formula  symmetry  case  theory  net magnetic moment μ [μB/atom]
Fe<sub>2</sub>CoPt<sub>3</sub>  Cmmm, #65  (010) slab, 5.7 Å thin film  DFT (PBEsol)  1.58
hexagonal Gd<sub>2</sub>O<sub>3</sub>  P-3m1, #164  -  HISS  2.80
cubic UCs2Br6  No. 225  (111) slab, film thickness 19.1 Å  MGGAC  0.22
MnCo<sub>4</sub>Pd  P2/m, #10  (110) slab, 4.4 Å thin film  DFT (PBEsol)  1.89